Calculated properties

According to HISS, SrHOCl [#186] has a computed band gap of 7.32 eV.